Simulation summary

crystal, symmetry, case, theory, remark, result
amorphous indium-zinc oxide (1:2 In:Zn), -, "O atom (bonded to 1 In and 3 Zn; to 1 In and 4 Zn without the defect; 3.60 Å from the defect) at interstitial H (charge -1; as a hydroxyl; nearest metals Zn at 2.4 Å, Zn at 2.5 Å, Zn at 2.5 Å, Zn at 2.5 Å and In at 3.1 Å)", r²SCAN, "not checked against measurements; a learned potential made the glass; it may ionize in a larger cell; metals trap two of the electrons, and in HSE06 such forms are almost never as stable as charge +1; includes a lasting rearrangement of the glass; without the cell's charged background, about 0.2 eV higher per unit of positive charge; with the core hole its sign may differ", "O 1s binding energy shift without final-state effects, relative to the O average in the defect-free film 0.21 eV; initial-state O 1s core-level binding energy shift relative to the same atom in the defect-free structure 0.10 eV"
zinc-blende GaP, F-43m, "Te on P's site next to a vacancy of P, charge +1, spin 1/2, about C1 symmetry, nucleus: P with 4 Ga at 2.35 to 2.43 Å, 5.78 Å from the atom with the most spin", PBEsol on HSE06 geometries, this charge is never the stable one, net spin within the atom's Voronoi cell 0.028 electrons
an O vacancy near the interface of SiO2 on Si(001) (model 3), -, "0.9 Å into the Si from interface 1, total charge 0, reaction: Si-Si + H2 → Si-H + H-Si", r²SCAN, one path at one site in one model; not checked against measurements, "energy of the reaction-path starting point relative to the neutral site and H2 at infinite separation 0.12 eV; TS energy referenced to the separated reactants, neutral site and gas-phase H2 1.60 eV; formation energy of the final state from the neutral site and gas-phase H2 -0.43 eV"
HF-induced splitting of SiF3-OSiH3 (SiO2 model cluster) at its Si–O bond under aqueous conditions, -, "6 further explicit waters, etchant at 1 mol/L, associative path", ωB97M-V/C-PCM//B3LYP-D4, "this method missed its lab check; the change with temperature is unreliable; rough, as its top isn't a saddle", log10 of the reaction rate per bond in 1/s from the Eyring equation at 80 °C with 1 M etchant 4.3
trisilylamine adsorbed on bare monoclinic HfO2(001), -, "coverage 0.95 per nm², intact", HSE06-D3//r2SCAN+rVV10, "not checked against measurements; the surface is metastable, as it has a lower form; at best metastable, as a reacted form is lower in r2SCAN+rVV10; a bond of the surface opens", adsorption energy (negative if bound) -2.34 eV
Al(CH3)2 adsorbed on Al/Co-terminated CoAl(110) precovered with 6.6 Cl per nm², -, 0.91 nm² cell, optB88-vdW//rev-vdW-DF2, the same calculation in rev-vdW-DF2 missed its lab check on clean surfaces; an adsorbed state may be short-lived; it binds differently on the clean surface, adsorption energy difference from the bare surface (positive if weaker) -0.05 eV
gas-phase formation of WOBrCl3 and HCl from WOCl4 and HBr by protonolysis, -, -, PBE0-D3(BJ)//ωB97X-D3(BJ), the same calculation in ωB97M-V missed its lab check on transition metals' reaction enthalpies, ΔrH(298 K) -1.1 kJ mol⁻¹
α-cristobalite SiO2(101) with 4.9 single silanols per nm², -, "Te atom (in C3H9ClSbSiTe; bonded to Si and Sb) of the adsorbed product of the step O-SbCl2* + Te(SiMe3)2 → O-SbCl(Te(SiMe3))* + SiMe3Cl (earlier: SbCl3 binds at O-H and loses Cl as HCl), coverage 0.61 per nm²", r2SCAN ΔSCF on r2SCAN+rVV10 geometries, "not checked against measurements; the product may have lower forms; less sure, as electrons probably drifted into a level that the hole pulls down", core-level Te 3d5/2 binding-energy shift (relative to Te bonded to 2 Si in gaseous Te(SiMe3)2) 0.03 eV; final-state (screening) part of the Te 3d5/2 shift (relative to Te bonded to 2 Si in gaseous Te(SiMe3)2) -0.86 eV
hydroxylated α-Al2O3(0001) (15.3 bridging OH/nm²), -, "band of the skeletal bend at CH bonded to two C and Ru (mixed with the antisymmetric Ru-C stretch of CH bonded to two C and Ru; one mode per cell) at the reacting site after the step O-H* + Ru(EtCp)2 → O-Ru(EtCp)* + EtCpH, 1.4 nm² cell", rev-vdW-DF2, such values missed their lab check in r2SCAN+rVV10; the product may have lower forms, harmonic vibrational wavenumber ν̃ 558 cm^-1
niobium diboride, P6/mmm, Si atom occupying a Nb lattice site, RPBE on r2SCAN geometries, not checked against measurements, solution energy of Si relative to bulk Si and bulk Nb 4.59 eV
step in which adsorbed CHCHCHCCHCH and adsorbed O react to give adsorbed CHCHCCHCCH and adsorbed OH on Rh(100), -, -, harmonic transition-state theory on rev-vdW-DF2, this method missed its lab check on barriers, "log10 of the forward rate constant in site⁻¹ s⁻¹ at 200 °C and unit coverages -2.7; log10 of the forward rate constant in site⁻¹ s⁻¹ at 300 °C and unit coverages 0.0; log10 of the forward rate constant in site⁻¹ s⁻¹ at 400 °C and unit coverages 1.9; log10 of the reverse rate constant in s⁻¹ at 300 °C, per site at unit coverages -2.7"
reaction Co(iPr-amd)2(g) + 2 SiH3Cl(g) → CoSi2(s) + 4 CH3CCH(g) + 2 CH3CN(g) + 8 H2(g) + N2(g) + 2 HCl(g), -, "iPr-amd: N,N'-diisopropylacetamidinate", optB88-vdW//rev-vdW-DF2, "this method missed its lab check, putting depositions too far uphill", "reaction energy from total electronic energies 12.44 eV; ΔrG at 200 °C, pi = 1 bar for every gas 0.78 eV; ΔrG at 300 °C, pi = 1 bar for every gas -1.24 eV; ΔrG at 400 °C, pi = 1 bar for every gas -3.26 eV"
hydrogen-terminated 4H-SiC(000-1) with one C-H bond per top-layer C atom, -, "etch step (*Si)3CH + NF2(g) → (*Si)3C• + NHF2(g) (NF2• taking H), 0.98 nm² cell", HSE06-D3(BJ)//r2SCAN+rVV10, this method missed its lab check on barriers; on the hexagonally stacked one of this polytype's two terraces; semilocal DFT tends to lower or remove radicals' barriers, ETS (relative to separated reactants) 0.76 eV
molybdenum phosphide, P-6m2, O_i diffusion, r²SCAN, not checked against measurements, 3D migration energy barrier Em without zero-point correction 2.36 eV; zero-point-corrected energy barrier to three-dimensional migration 2.34 eV
H_i near Al2O3/In-terminated InP(001), -, "1.7 Å into the InP from interface 2, the lower cation-terminated (001) face of InP against Al2O3, bonded to 1 P at charge +1, bonded to 1 P at charge -1", r²SCAN, one site in one model; its depth differs with its charge; the same calculation in HSE06 missed its lab check, U_eff = E(q+1) + E(q−1) − 2E(q) at q = 0 -0.12 eV
amorphous gallium-zinc oxide (5:1 Ga:Zn), -, "O atom (bonded to 2 Ga and 2 Zn; 3.82 Å from the defect) at interstitial H (charge +1; as a hydroxyl; nearest metals Ga at 2.3 Å, Zn at 2.3 Å, Ga at 2.7 Å, Ga at 3.0 Å and Ga at 3.6 Å)", HSE06 on r2SCAN geometries, such values missed their lab check; a learned potential made the glass, C_Q (e²qQ/h) of ¹⁷O 3.43 MHz
the gas-phase ligand exchange ReF6 + SiH2Cl2 → ReHF5 + SiHCl2F, -, -, ωB97X-D3(BJ), -, "entropy of activation at 298 K and 1 bar (doublet pathway, from separated reactants) -165.9 J/(mol K); ΔZPE‡ (doublet, relative to separated reactants) 8.4 kJ mol⁻¹"
amorphous In-Zn oxide (In:Zn = 1:1), -, "O atom (bonded to 3 In and 1 Zn; 3.50 Å from the defect) at an O vacancy with one H 4.1 Å away (charge -1; as H on metal; the missing O was bonded to 2 In and 2 Zn; the metals nearest to the vacant site are Zn at 1.6 Å, In at 1.8 Å, In at 2.5 Å, In at 3.1 Å and Zn at 3.3 Å)", r²SCAN, "not checked against measurements; a learned potential made the glass; metals trap two of the electrons, and in HSE06 such forms are almost never as stable as charge +1; without the cell's charged background, about 0.2 eV higher per unit of positive charge; with the core hole its sign may differ", "O 1s binding energy shift without final-state effects, relative to the O average in the defect-free film 0.06 eV; initial-state O 1s core-level binding energy shift relative to the same atom in the defect-free structure -0.15 eV"
amorphous indium gallium zinc oxide with an atomic ratio of In:Ga:Zn = 2:1:2, -, "O atom (bonded to 4 In at 2.10 to 2.29 Å), defect-free, quenched sample 5", r²SCAN, such values missed their lab check; a learned potential made the glass, C_Q (e²qQ/h) of ¹⁷O -2.82 MHz; electric field gradient asymmetry parameter 0.27
titanium trialuminide, I4/mmm, "Be diffusion via vacancies, on Al's site, paired with a vacancy of Al, rich limits set by the pure elements or spontaneous vacancies, ignoring other compounds", PBEsol on r2SCAN geometries, the same calculation in r2SCAN missed its lab check; diffusion in real samples may be far faster, "activation energy of diffusion with equilibrium vacancies, Ti-rich 3.05 eV; activation energy of diffusion with equilibrium vacancies, Al-rich 3.59 eV"
tetragonal P4mm PbZr0.5Ti0.5O3(001) ferroelectric capacitor with Au(001) electrodes under short-circuit boundary conditions, -, "16 cation planes thick, ending in (Zr,Ti)O2 below and PbO above, ordered alloy, fcc Au strained to fit the film, abrupt single-domain model, at the bottom electrode", RPBE on r2SCAN+rVV10 geometries, the same calculation in r2SCAN+rVV10 missed its lab check; sensitive to the k-mesh; includes any change in the interface's bonding, switching-induced shift of the electron injection barrier (P away from minus toward the electrode) 1.21 eV
gas-phase formation of Nb(OH)3F2 and HF from Nb(OH)2F3 and H2O by protonolysis, -, -, CCSD(T)//ωB97X-D3(BJ), "the same calculation in ωB97M-V missed its lab check on activation energies; the saddle lies below the separated products; a lower saddle may exist; its basis overbinds saddles with such heavy atoms, so the barrier is probably too low", 298 K activation enthalpy for the singlet channel measured from the separated-reactant asymptote 4.0 kJ mol⁻¹
magnesium oxide, Fm-3m, C atom occupying an O lattice site, G0W0 from r2SCAN + r2SCAN relaxation energies, a charge may not be stable; an unsure finite-size correction; the carriers may be the host's own; the host's gap may be too narrow; not converged with the cell's size; not checked against measurements, (+6/+4) defect level above the top of the valence band 0.51 eV
monoclinic gallium(III) oxide, -, "Zr atom occupying a Ga lattice site paired with a C atom occupying an O lattice site, charge -1, on the Ga site with 6 O at 1.94 to 2.08 Å and the O site with 4 Ga at 1.87 to 2.08 Å", r²SCAN, "such values missed their lab check, which had only other elements", "ΔEB(Ga 2p) w.r.t. perfect bulk (initial-state approx., 1 atom, 2.3 Å from defect center) -0.73 eV; ΔEB(Ga 2p) w.r.t. perfect bulk (initial-state approx., 1 atom, 2.4 Å from defect center) -0.71 eV; ΔEB(Ga 2p) w.r.t. perfect bulk (initial-state approx., 1 atom, 2.6 Å from defect center) -1.05 eV"
clean Ru(0001), -, "intact adsorbed SiBr4, coverage 0.99 per nm²", r2SCAN on r2SCAN+rVV10 geometries, "at best metastable, as a reacted form is lower", post-adsorption work function φ 4.13 eV
HCl-induced splitting of Sn(OH)2F-OSn(OH)3 (SnO2 model cluster) at its Sn–O bond under aqueous conditions, -, "3 further explicit waters, etchant at 1 mol/L, its parts already together, a path on which the metal first binds the new group", r2SCAN-D4/SMD//B3LYP-D4, "this method missed its lab check; the change with temperature is unreliable; the metal has fewer neighbors than in many solids, so may react far more easily than its film; the metal may hold too few waters; ωB97M-V's barriers on metals are below measured ones; forms with a further bridge, which can be much lower, were left out", per-bond log10 TST rate (rate in s⁻¹) for 1 M preassociated etchant at T = 80 °C 5.6
"initially bare GaN(10-10), after adsorbing 2.0 Cl per nm²", -, 0.99 nm² cell, r2SCAN+rVV10, -, "mean QTAIM (Bader) atomic charge in the starting surface, surface Ga subsequently bonded to 1 added Cl 1.55 e; q_Ga from Bader analysis, averaged over surface Ga with 1 bonded added Cl, after modification 1.69 e; mean d(Ga–N) of intact back bonds, pre-modification, surface Ga receiving 1 added Cl 1.867 angstrom; mean bond distance from surface Ga carrying 1 added Cl to its back-bonded N neighbours, intact bonds, after modification 1.933 angstrom"
diamond cubic silicon, -, "Ni at an interstitial site paired with Ga at a substitutional site, charge 0, spin 1/2, about Cs symmetry, nucleus: Ga with 4 Si at 2.36 to 2.55 Å and 1 Ni at 2.37 Å, part of the defect, 2.37 Å from the atom with the most spin", r2SCAN on HSE06 geometries, -, net spin within the atom's Voronoi cell 0.101 electrons
Mo on Al's site near the interface of amorphous Al2O3 on monolayer MoS2, -, "5.0 Å into the amorphous Al2O3 from interface 1, at a site bonded to 4 O", HSE06+D3(BJ), one site in one model; this method missed its lab check, "isotropic Mo-95 hyperfine coupling constant of the atom with the largest spin density, charge state +2 103.0 MHz"
H2O(ads) → OH(ads) + H(ads) on Al-terminated D023-ZrAl3(110), -, -, RPBE//rev-vdW-DF2, -, "activation barrier relative to the adsorbed reactant 0.46 eV; apparent activation barrier, referenced to the gas-phase reactant 0.16 eV"
Sn_3 on clean NiAl(110), -, unreacted with the surface, r2SCAN+rVV10, this method missed its lab check, "heaped or upright form energy, taken relative to the flat-lying form 1.44 eV"
clean Ag(111), -, "ordered monolayer of the phosphonic acid C2H7O3P (R-PO(OH)2 → RPO3H* + ½ H2, R = ethyl)", r2SCAN+rVV10 on rev-vdW-DF2 geometries, this kind of calculation missed its lab check, "most stable coverage by energy per molecule (among 3.47, 3.97 and 4.63) 3.97 molecules/nm²"